DFT results

Formula & Method & Remark & Thermodynamic threshold (T = 0 K) [eV] \\
\hline
gas-phase ion-pair formation e⁻ + P(OEt) → P⁻ + OEt⁺ (rearranged) + e⁻ & PBE0-D3(BJ)//ωB97X-D3(BJ) & not checked against measurements & 8.85 \\
the gas-phase dissociative ionization e⁻ + WH2F3 → WH2F2⁺ + F + 2 e⁻ & PBE0-D3(BJ)//ωB97X-D3(BJ) & not checked against measurements & 12.99 \\
fragmentation of an isolated Mo(CO)$_2$ molecule into Mo(CO)⁻ and CO upon electron attachment & ωB97M-V//ωB97X-D3(BJ) & not checked against measurements; a ground state's spin is unsure; spin-contaminated & 0.72 \\
SbH + F⁺ + 2e⁻ channel in the electron ionization of gas-phase SbHF & PBE0-D3(BJ)//ωB97X-D3(BJ) & not checked against measurements & 21.53 \\
the gas-phase dissociative electron attachment e⁻ + Ti(NH2)2 → Ti(NH2)⁻ + NH2 & CCSD(T)//ωB97X-D3(BJ) & not checked against measurements & 3.35 \\
gas-phase dissociative ionization e⁻ + AsMe2 → AsMe⁺ + CH3 + 2 e⁻ & CCSD(T)//ωB97X-D3(BJ) & not checked against measurements & 11.09 \\
gas-phase dissociative electron attachment e⁻ + AlMe2 → AlMe + CH3⁻ & CCSD(T)//ωB97X-D3(BJ) & not checked against measurements & 1.76 \\
Rh–Cl bond cleavage on electron attachment to gas-phase RhCl giving Cl⁻ and neutral Rh & ωB97M-V//ωB97X-D3(BJ) & not checked against measurements; a ground state's spin is unsure; an atom's spin-orbit lowering may be too small & 0.14 \\
reaction MoBr(CO)2(g) + e⁻ → Mo(CO)2⁻(g) + Br(g) & B2GP-PLYP-D3(BJ)//ωB97X-D3(BJ) & not checked against measurements; a ground state's spin is unsure & 2.28 \\
the gas-phase dissociative ionization e⁻ + CaCl → Ca⁺ + Cl + 2 e⁻ & ωB97M-V//ωB97X-D3(BJ) & not checked against measurements & 10.21 \\
electron-induced dipolar dissociation of gaseous TiHCl$_2$ into Cl⁻ and TiHCl⁺ & PBE0-D3(BJ)//ωB97X-D3(BJ) & not checked against measurements & 8.89 \\
dissociative attachment reaction e⁻ + Ga(O$_2$CH)$_2$(g) → Ga(O$_2$CH)⁻(g, rearranged) + O$_2$CH(g) & PBE0-D3(BJ)//ωB97X-D3(BJ) & not checked against measurements & 2.07 \\